DFT results

compound; symmetry; system; theory; remark; substitution energy [eV]
IrB; P63/mmc; Al substituting for B, 1 in 16; SevenNet-0 (machine-learned potential); -; -0.22
BaSrPdAl; R3m; Ni substituting for Al, 1 in 7; r²SCAN+rVV10; -; 0.85
ferroelectric RbH2PO4; Fdd2; F substituting for O (next to 1 H and 1 P), 1 in 16; SevenNet-l3i5 (machine-learned potential); -; 0.62
WAl5; P6322; Mo substituting for W, 1 in 6; r2SCAN; -; -0.52
niobium trisulphide-I; -; Ge(S) (site 4 of 6), substituted fraction x = 1/24; r²SCAN+SOC; doubtful: it includes the strain energy of another functional's geometry; 2.59
CuAl2-type Ta2Ni; I4/mcm; Ru substituting for Ni, 1 in 8; PET-OMat-S (machine-learned potential); -; 0.26
La₆SnP₂Se₃; P1̄; Te(Se) (site 1 of 2), substituted fraction x = 1/9; HSE06; doubtful: it includes the strain energy of another functional's geometry; 0.98
YScAgZn; F-43m; Hg substituting for Zn, 1 in 8; OFR2; doubtful: it includes the strain energy of another functional's geometry; -0.36
nickel monotelluride; R3m; S(Te), substituted fraction x = 1/15; SevenNet-l3i5 (machine-learned potential); -; -0.08
Pb6STe5; P-1; Na substituting for Pb (next to 1 S and 5 Te), 1 in 12; LDA; doubtful: it includes the strain energy of another functional's geometry; -0.51
ordered Hg₀.₆Zn₀.₄Te; C2; Ag(Hg) (site 2 of 2), substituted fraction x = 1/9; r2SCAN; -; 0.59
Ni2Si3; P63/mmc; Co substituting for Ni, 1 in 12; r²SCAN+rVV10; -; 0.13
Ti₄NbC₄; I4/m; Si(C), substituted fraction x = 1/16; r²SCAN+D3(BJ); doubtful: it includes the strain energy of another functional's geometry; 3.46
YRh₂NiB; P2/m; C(B), substituted fraction x = 1/6; r2SCAN; -; 1.60
V₆PdSb; Pm3̄; Pt(Pd), substituted fraction x = 1/4; r2SCAN; doubtful: it includes the strain energy of another functional's geometry; -1.36
Au3Ag12Cu; P4/mmm; Hg substituting for Au (site 1 of 2), 1 in 6; optB88-vdW; doubtful: it includes the strain energy of another functional's geometry; 0.28
ordered Ga₂.₅Al₀.₅N₂As; Cm; P(N) (site 2 of 4), substituted fraction x = 1/12; LDA; doubtful: it includes the strain energy of another functional's geometry; 0.06
Ca₂LaFeO₆; R3̄; Mn(Fe), substituted fraction x = 1/4; r2SCAN; "not the ground state; doubtful"; -0.82
TiHf₄NbC₆; P3m1; Zr(Hf) (site 1 of 4), substituted fraction x = 1/16; LDA; doubtful: it includes the strain energy of another functional's geometry; 0.28
Al₃B₂P₄As; Cm; In(Al) (next to 1 As and 3 P), substituted fraction x = 1/21; PET-MAD-S 1.6 (machine-learned potential); -; 1.01
ZnTe; Pmmn; In substituting for Zn (site 1 of 2), 1 in 12; HSE06; doubtful: it includes the strain energy of another functional's geometry; 1.38
famatinite (Cu₃SbS₄); -; Ge(S), substituted fraction x = 1/16; LDA; doubtful: it includes the strain energy of another functional's geometry; 1.48
Mg3Cd3Se5Te; P3m1; I substituting for Se (site 5 of 5), 1 in 20; r²SCAN+D4; -; 1.85
ScPd₉Ag₂; P4/mmm; Au(Ag), substituted fraction x = 1/8; PET-OMat-S (machine-learned potential); -; -0.17
CuGa₂AsSe₂; I4̄m2; Br(Se), substituted fraction x = 1/10; HSE06; doubtful: it includes the strain energy of another functional's geometry; 1.31
ordered Ta₀.₂₅Nb₀.₇₅P; Cm; W(Ta) (site 2 of 2), substituted fraction x = 1/4; SCAN+rVV10; doubtful: it includes the strain energy of another functional's geometry; 1.19
Ca2Ni12P7; P-6; Te substituting for P (9-fold site), 1 in 14; PBEsol; -; 1.84
Ta₂Mo₃CrC₆; P3m1; B(C) (site 1 of 6), substituted fraction x = 1/24; HSE06; -; 1.18
tungsten diarsenide; C2/m; Zn(W), substituted fraction x = 1/12; MACE-MPA-0 (machine-learned potential); -; 1.12
AgAl₄; I4/mmm; Cd(Ag), substituted fraction x = 1/5; r²SCAN+rVV10; doubtful: it includes the strain energy of another functional's geometry; 0.58
Mg3TiRh4; P4/mmm; Pd substituting for Rh, 1 in 16; LDA; doubtful: it includes the strain energy of another functional's geometry; -0.41
NiAs-type aluminum monophosphide; P6₃/mmc; Ge(Al), substituted fraction x = 1/36; HSE06; -; 1.58